Computed values

| formula | case | functional | remark | initial-state In 1s binding energy relative to the average for indium in the defect-free film [eV] | initial-state In 1s core-level binding energy shift relative to the same atom in the defect-free structure [eV] |
|---|---|---|---|---|---|
| a-InGaZnO (In:Ga:Zn = 10:1:1) | In atom (bonded to 6 O; 3.81 Å from the defect) at interstitial H (charge -1; as H on metal; nearest metals Zn at 1.8 Å, In at 1.9 Å, In at 2.9 Å, In at 3.3 Å and In at 3.4 Å) | r2SCAN | not checked against measurements; a learned potential made the glass; the structure isn't a minimum in HSE06; usually not the lowest form at this charge; without the cell's charged background, about 0.2 eV higher per unit of positive charge; with the core hole its sign may differ | -0.52 | -0.18 |